| Crystal | Space group | Case | Method | Remark | Result |
|---|---|---|---|---|---|
| InRh₄Se₈ | F4̄3m | - | r2SCAN | - | average DOS within approximately ±0.4 eV of the Fermi level 0.554 states/eV per atom |
| A15 SnMo₃ | - | - | optB88-vdW | - | average DOS within approximately ±0.4 eV of the Fermi level 0.583 states/eV per atom |
| Cd₂Mg₂S₃Se | Cm | - | r2SCAN+D3(BJ)-ATM | - | volume 24.5 Å^3/atom |
| Zn₃HgSTe₃ | P3m1 | - | r2SCAN | - | lattice constant a 4.270 Å; c-axis lattice parameter 14.12 Å |
| BiSn₂Cu₃ | P6₃/mmc | Ge_Sn, 1 in 12 | r2SCAN | - | average DOS within approximately ±0.4 eV of the Fermi level 0.384 states/eV per atom |
| RuCeSi₃ | I4mm | (100) slab, 10.4 Å film | PBEsol | - | E_surf 1.62 J m⁻² |
| YHSe2 | P21/m | sheet, 2 layers | HSE06+D3 | - | calculated VBM–CBM gap 2.65 eV |
| CaCs₂Cl₂I₂ | I4/mmm | (100) slab, 10.8 Å film | PBEsol+D3(BJ) | - | E_surf 0.38 J m⁻² |
| lanthanum vanadate | P4/nbm | - | HISS | - | calculated E_g^dir 4.873 eV |
| NiMgCaGe₂ | I4̄m2 | Zr_Ca, 1 in 5 | PET-OMAD-S (machine-learned potential) | - | substitution energy E_sub 0.20 eV |
| BeRbF₃ | P2₁2₁2₁ | (001) slab, 18.8 Å film | SCAN+rVV10 | - | ionization potential 7.70 eV |
| Sn₄Au₃Sr₂Ge | C222 | Pt_Au (5-fold site), 1 in 9 | PBEsol | - | average DOS within approximately ±0.4 eV of the Fermi level 0.341 states/eV per atom |
| ZrV3Mo2N6 | P3m1 | neutral C interstitial, 48-atom cell, from the pure elements | TM | doubtful: it includes the strain energy of another functional's geometry | formation energy 4.74 eV |
| RhIrW₂ | I4/mmm | - | r2SCAN | - | lattice constant a 3.888 Å; c-axis lattice parameter 7.806 Å |
| orthorhombic silver indium selenide | - | (010) slab, 4.3 Å film | MACE-MPA-0 (machine-learned potential) | - | E_surf 0.26 J m⁻² |
| InAlBr₆ | C2 | - | PBEsol+D3 | doubtful: it includes the strain energy of another functional's geometry | energy relative to the composition-weighted average of InBr₃ and AlBr₃ in their C2/m forms 4.810 meV atom⁻¹ |
| NiCo₈Fe₂Mn | Cmm2 | (010) slab, 5.2 Å film | HSE06 | - | calculated VBM–CBM gap 0.00 eV |
| BiHfMg | P4/nmm | (100) slab, 6.5 Å film | r2SCAN | - | average nearest-neighbor distance ⟨d_NN⟩ 2.994 Å; extent of the slab's atomic coordinates along the surface normal 4.759 Å; shortest interatomic distance 2.937 Å |
| Pd₃Pt₃Rh | R3̄ | (0001) slab, 9.0 Å film | HSE06 | doubtful: it includes the strain energy of another functional's geometry | E_surf 1.60 J m⁻² |
| PbSnMnZr₆ | P6̄ | - | HISS | - | average DOS within approximately ±0.4 eV of the Fermi level 0.710 states/eV per atom; energy relative to the composition-weighted average of Zr₆MnSn₂ and Zr₆MnPb₂ in their P6̄2m forms -0.418 meV atom⁻¹ |
| MoWNbTa | F4̄3m | V_Ta×, 32-atom cell, from the pure elements | TPSS | doubtful: it includes the strain energy of another functional's geometry | formation energy 5.29 eV |
| Be₂SSe | P4̄m2 | As_S, 25% As | r2SCAN+D3(BJ) | - | calculated widest DOS gap near the Fermi level E_F 1.789 eV; calculated highest occupied to lowest unoccupied eigenvalue gap 0.000 eV |
| Ga₂CuLaMg | I4̄m2 | (100) slab, 4.3 Å film | SG4 | doubtful: it includes the strain energy of another functional's geometry | E_surf 1.17 J m⁻² |
| Nb₄VO₁₂ | P1 | Mo_Nb (site 2 of 4), 1 in 8 | PBEsol | - | net spin magnetic moment per cell 3 μB; largest local spin magnetic moment μ_spin 1.004 μB |